Computed values

| Formula | Space group | Case | Theory | Result |
|---|---|---|---|---|
| GaCr₁₂N₆ | R-3 | spin-unpolarized | DFT (r2SCAN) | crystal density 7.11 g/cm3; cohesive energy (E_coh) 4.04 eV per atom; total DOS at the Fermi energy 0.857 per eV per atom |
| BeZnC | F-43m | - | DFT (r2SCAN) | crystal density 5.18 g/cm3; formation energy with respect to competing phases 544 meV atom⁻¹; cohesive energy (E_coh) 3.90 eV per atom |
| Li₂LuCu₂Te₄ | P-3m1 | - | r2SCAN+D4 | crystal density 6.42 g/cm3; formation energy with respect to competing phases 29 meV atom⁻¹; total DOS at the Fermi energy 0.37 per eV per atom |
| Sb₄Te₅Se | R-3m | - | r2SCAN+rVV10 | crystal density 6.25 g/cm3; formation energy with respect to competing phases -3 meV atom⁻¹; cohesive energy (E_coh) 2.80 eV per atom |
| ScHSe | P-6m2 | - | DFT (r2SCAN) | crystal density 4.98 g/cm3; formation energy with respect to competing phases -52 meV atom⁻¹; cohesive energy (E_coh) 4.38 eV per atom |
| ScTa₂B₆ | P6/mmm | - | DFT (r2SCAN) | crystal density 9.41 g/cm3; cohesive energy (E_coh) 7.22 eV per atom; total DOS at the Fermi energy 0.195 per eV per atom |
| Tl₂NiGeO₆ | P2₁/c | - | r2SCAN+U | crystal density 9.55 g/cm3; formation energy with respect to competing phases 35 meV atom⁻¹ |
| RhVO4 | P21 | no spin | r2SCAN+U | crystal density 6.04 g/cm3 |